amorphous SiO2 with 4.1 OH/nm², reaction O-H* + Ru(chd)(CO)3 → O-Ru(CO)3(chd·H)* (Ru(chd)(CO)3 = tricarbonyl(1,3-cyclohexadiene)ruthenium) at a full inhibitor layer of bis(dimethylamino)dimethylsilane (bound by SiMe2(NMe2)2 + H* → SiC4H12N* + C2H7N; 2.1 per nm²), less one molecule per cell,, 1.45 nm² slab cell, gas phase at 10 Pa
functional: transition-state theory on HSE06-D3(BJ)//r²SCAN+rVV10
remark: not checked against measurements; an unconfirmed saddle; one patch of a glass that a learned potential made; the reference layer relaxed to a lower form; the slab has a lower form; with estimated vibrations
log10(k/s⁻¹) from the adsorbed state at 250 °C: -1.2

bare Cu(111) surface, reaction Ru(EtCp)(NC4H4) → Ru(EtCp)* + NC4H4* (Ru(EtCp)(NC4H4) = (ethylcyclopentadienyl)(pyrrolyl)ruthenium), 0.88 nm² slab cell, gas phase at 10 Pa
functional: transition-state theory on rev-vdW-DF2//r²SCAN+rVV10
remark: this method missed its lab check on sticking probabilities; a lower, reacted state exists; crowded by its periodic images
log10(k/s⁻¹) from the adsorbed state at 250 °C: 0.6

(0001) face of 4H-SiC with a single hydrogen atom on every outermost silicon, reaction Si-H* + HfCl4 → Si-HfCl3* + HCl, 0.98 nm² slab cell, gas phase at 10 Pa
functional: transition-state theory on optB88-vdW//r²SCAN+rVV10
remark: r2SCAN+rVV10 missed its lab check on sticking probabilities; on the hexagonally stacked one of this polytype's two terraces; with estimated vibrations
log10(k/s⁻¹) from the adsorbed state at 250 °C: -14.9

bare W(110), reaction [C2H3O2]* + MoF6 → F* + [C2H3O2]MoF5* at a full inhibitor layer of acetic acid (bound by AcOH → C2H3O2* + ½ H2; 7.4 per nm²), less one molecule per cell,, 1.48 nm² cell, gas at 10 Pa
functional: transition-state theory on rev-vdW-DF2//r²SCAN+rVV10
remark: not checked against measurements; each molecule is taken to wait as the bound ion; from a constrained structure, not a true saddle; its electronic state is in doubt; the adsorbed precursor is ionized, so this holds only at about one per cell; with estimated vibrations
log10(k/s⁻¹) from the adsorbed state at 400 °C: -11.9

amorphous Ta2O5 with 4.7 OH/nm², reaction MoCl5 → MoCl4* + Cl* at a full inhibitor layer of acetic acid (bound by AcOH + OH* → C2H3O2* + H2O; 3.9 per nm²), less one molecule per cell,, 1.27 nm² slab cell, gas phase at 10 Pa
functional: transition-state theory on rev-vdW-DF2//r²SCAN+rVV10
remark: not checked against measurements; one patch of a glass that a learned potential made; the slab has a lower form; with estimated vibrations
log10(k/s⁻¹) from the adsorbed state at 400 °C: 6.0

amorphous HfO2 with 6.7 OH/nm², reaction Ru(PhEt)(Et-chd) → Ru(PhEt)* + Et-chd (Ru(PhEt)(Et-chd) = (1-ethyl-1,4-cyclohexadiene)(ethylbenzene)ruthenium), 1.19 nm² slab cell, gas phase at 10 Pa
functional: transition-state theory on rev-vdW-DF2//r²SCAN+rVV10
remark: this method missed its lab check on sticking probabilities; a higher saddle may lie on the way; a lower path may exist; a structure isn't fully relaxed; crowded by its periodic images; one patch of a glass that a learned potential made; the saddle may be that of another motion; with estimated vibrations
log10(k/s⁻¹) from the adsorbed state at 250 °C: -13.7

hydroxylated monoclinic ZrO2(-111), with 4.5 bridging OH per nm², reaction O-H* + MoO2Cl2 → O-MoO2Cl* + HCl at a full inhibitor layer of butanal (bound by butanal + H* → C4H9O*; 3.0 per nm²), 1.33 nm² cell, gas at 10 Pa
functional: transition-state theory on rev-vdW-DF2//r²SCAN+rVV10
remark: not checked against measurements; a lower path may exist; from a constrained structure, not a true saddle; the top may be a constrained point on the way into the layer; with estimated vibrations
log10(k/s⁻¹) from the adsorbed state at 400 °C: 6.6

a-Si3N4 slab terminated by NH2 (4.3 nm⁻²) and NH (4.3 nm⁻²), reaction Mo(NtBu)2(NMe2)2 → MoC12H30N4* (in which the surface's N-Si bond parts; Mo(NtBu)2(NMe2)2 = bis(tert-butylimido)bis(dimethylamido)molybdenum), 2.33 nm² slab cell, gas phase at 10 Pa
functional: transition-state theory on HSE06-D3(BJ)//r²SCAN+rVV10
remark: r2SCAN+rVV10 missed its lab check on sticking probabilities; its edge-sharing tetrahedra may be unusually reactive; one patch of a glass that a learned potential made; the slab has a lower form; with estimated vibrations
log10(k/s⁻¹) from the adsorbed state at 250 °C: -2.7

amorphous Si2N2O with 1.7 NH2, 3.4 OH and 3.4 NH per nm², reaction O-H* + HfCl4 → O-HfCl3* + HCl at a full inhibitor layer of (dimethylamino)trimethylsilane (bound by SiMe3(NMe2) + H* → SiC3H9* + C2H7N; 2.5 per nm²), 1.18 nm² cell, gas at 10 Pa
functional: transition-state theory on ωB97M-V//r²SCAN+rVV10
remark: not checked against measurements; from a constrained structure, not a true saddle; its edge-sharing tetrahedra may be unusually reactive; one patch of a glass that a learned potential made; the slab has a lower form; with estimated vibrations
log10(k/s⁻¹) from the adsorbed state at 250 °C: -9.1

amorphous Al2O3 with 7.2 OH per nm², reaction Si3H8 → SiH(SiH3)2* + H*, 1.11 nm² cell, gas at 10 Pa
functional: transition-state theory on HSE06-D3(BJ)//r²SCAN+rVV10
remark: r2SCAN+rVV10 missed its lab check on sticking probabilities; a higher saddle may lie on the way; includes a surface proton's move; one patch of a glass that a learned potential made; the slab has a lower form; with estimated vibrations
log10(k/s⁻¹) from the adsorbed state at 250 °C: -3.2

bare Mo(110) surface, reaction MoCp2H2 → MoH(C5H5)2* + H* (MoCp2H2 = bis(cyclopentadienyl)dihydridomolybdenum) at a full inhibitor layer of butanethiol (bound by BuSH → C4H9S* + ½ H2; 5.9 per nm²), less one molecule per cell,, 1.54 nm² slab cell, gas phase at 10 Pa
functional: transition-state theory on optB88-vdW//r²SCAN+rVV10
remark: not checked against measurements; from a constrained structure, not a true saddle; the inhibitors move aside, over an unknown barrier; the top may be a constrained point on the way into the layer; with estimated vibrations
log10(k/s⁻¹) from the adsorbed state at 250 °C: -2.7

clean TiN(100), reaction HfCl4 → HfCl4* (between the inhibitors) at a full inhibitor layer of butanal (bound by butanal → C4H7O* + ½ H2; 5.6 per nm²), less one molecule per cell,, 1.78 nm² slab cell, gas phase at 10 Pa
functional: transition-state theory on optB88-vdW//r²SCAN+rVV10
remark: not checked against measurements; from a constrained structure, not a true saddle; the top may be a constrained point on the way into the layer; with estimated vibrations
log10(k/s⁻¹) from the adsorbed state at 250 °C: 10.6

bare Ru(0001) surface, reaction MoCl5 → MoCl4* + Cl* at a full inhibitor layer of aniline (bound by aniline → C6H6N* + ½ H2; 1.9 per nm²), 1.57 nm² slab cell, gas phase at 10 Pa
functional: transition-state theory on optB88-vdW//r²SCAN+rVV10
remark: not checked against measurements; an unconfirmed saddle; the inhibitors move aside, over an unknown barrier; with estimated vibrations
log10(k/s⁻¹) from the adsorbed state at 400 °C: 12.4
log10 of the reaction probability per impingement at T = 400 °C: 0.0

bare Ta(110) surface, reaction BuSH → SH* + C4H9* (BuSH = butanethiol), 1.23 nm² slab cell, gas phase at 10 Pa
functional: transition-state theory on rev-vdW-DF2//r²SCAN+rVV10
remark: this method missed its lab check on sticking probabilities; a lower path may exist; with estimated vibrations
log10(k/s⁻¹) from the adsorbed state at 250 °C: 6.9